HfZrO₄ (HZO) (space group Pc), defect pair of substitutional W on the Hf site and H at an interstitial site, polar orthorhombic phase, Hf and Zr in alternate (001) planes, charge -1, spin 1, about C1 symmetry, nucleus: W with 1 H at 1.70 Å and 6 O at 2.05 to 2.20 Å, part of the defect and with the most spin by HSE06 hybrid DFT (remark: transition-metal guests' couplings missed their lab check; the orbital term is left out, and may be large; the isotropic part lacks core polarization; in a test radical the isotropic part was over 25% off the all-electron value) => axial hyperfine parameter b for ¹⁸³W (with A∥ = a + 2b) 12.4 MHz